Calculated properties

cadmium aluminate (#74) by HSE => volume 11 Å³ per atom
As3TeS2 (#164) by rev-vdW-DF2 => volume 23 Å³ per atom
TiZrPtS6 (P3m1), at 2 GPa by rev-vdW-DF2 => volume 19 Å³ per atom
Cd4SSe3 (Cmmm) by GGA-PBEsol => volume 22 Å³ per atom